Calculated properties

| formula | symmetry | system | method | remark | result |
|---|---|---|---|---|---|
| Cd$_{3}$SeTe$_{2}$ | #44 | -1.5% biaxial strain in the (010) plane | r2SCAN | - | cell volume per atom 32.5 Å³ per atom |
| dhcp Al | - | +1% biaxial strain in the (0001) plane | PBEsol | without LO-TO splitting | highest Γ-point phonon frequency 321 1/cm |
| Ti3Pb | P63/mmc | +2.4% biaxial strain in the (0001) plane | PBEsol | - | cell volume per atom 18.4 Å³ per atom |
| Ca$_{4}$ZnO$_{5}$ | #139 | - | MACE-MPA-0 (machine-learned potential) | - | frequency of the lowest Γ-point optical mode (negative values denote imaginary frequencies) -167.3 1/cm |
| SnGe3HfSiN8 | Pm | +1.5% uniaxial strain along [100] | PBE | doubtful | directionally averaged hole effective mass (harmonic mean) 1.593 m_0 |
| CoPt$_{2}$NiAl$_{4}$ | #6 | - | LDA | - | DOS within ~0.2 eV of E$_{F}$ 0.298 states/eV per atom |
| Co$_{2}$GeSi | #123 | on the lattice of Ru2GeSi | WC | - | net spin moment 0.34 μB/atom |
| PbSi$_{2}$C$_{3}$ | #186 | -3% biaxial strain in the (11-20) plane | PBEsol | - | perpendicular strain ε$_{⊥}$ along the (11-20) normal 1.636 % |
| Al$_{2}$PAs | #156 | +1.5% uniaxial strain along [11-20], other dimensions held | LDA | - | energy relative to the unstrained structure 2.209 meV per atom; uniaxial normal stress (compression negative) 2.194 GPa |
| LaScAl$_{2}$O$_{6}$ | #121 | - | PBEsol | - | directionally averaged hole effective mass (harmonic mean) 1.026 m_0 |
| Pb$_{2}$TiSnO$_{6}$ | #99 | +1% uniaxial strain along [110] | rVV10 | - | a 3.931 Å; c lattice constant 9.316 Å; calculated density 7.809 g/cm³; mean nearest-neighbour distance 2.073 Å; shortest center-to-vertex distance in the Sn coordination polyhedron 1.976 Å; longest Sn bond length in the first coordination shell 2.079 Å |
| GaS | - | ultrathin sheet | HSEsol | - | theoretical band gap 3.31 eV |